| formula | symmetry | case | experiment | method | remark | result |
|---|---|---|---|---|---|---|
| orthorhombic Cu₂ZnSiSe₄ | - | Cd(Zn), 25% Cd | undoped Cu2ZnSiSe4 (orthorhombic, wurtzite-derived, Pmn21): band gap = 2.2 eV | r2SCANh | - | theoretical largest gap near E_F 1.587 eV; theoretical energy of the lowest unoccupied state relative to the highest occupied state 1.587 eV |
| BaPd2Al | R-3m | Pb substituting for Al, 1 in 8 | - | r2SCAN+rVV10 | - | electronic density of states near the Fermi level (within about 0.4 eV) 0.462 states/eV per atom |
| (001)-oriented CaGeO₃ perovskite surface | Pnma | 10.5 Å film | - | SCAN+rVV10 | - | theoretical minimum direct band gap 2.045 eV |
| intermetallic Sc₄RuInGa₂ | R3̄m | Zr(Sc) (14-fold site), 1 in 16 | - | WC | - | electronic density of states near the Fermi level (within about 0.4 eV) 0.506 states/eV per atom |
| palladium aluminum silicide (PdAl₄Si) | I4₁/amd | neutral v(Al), 48-atom cell | - | r2SCAN meta-GGA | - | electronic density of states near the Fermi level (within about 0.4 eV) 0.254 states/eV per atom |
| potassium sodium lithium sulfide (KNaLi₂S₂) | P4mm | Sr(K), 1 in 4 | - | HSE06 hybrid DFT | doubtful: it includes the strain energy of another functional's geometry | ΔE_sub 0.65 eV |
| Ta4WTiC6 | P3m1 | Hf substituting for Ta (site 2 of 4), 1 in 16 | - | DFT (PBEsol) | - | ΔE_sub -0.59 eV |
| (110)-oriented intermetallic Pt₃Ni₅ surface | P4/mmm | 7.5 Å film | - | DFT (PBEsol) | - | surface energy γ 2.44 J m-2 |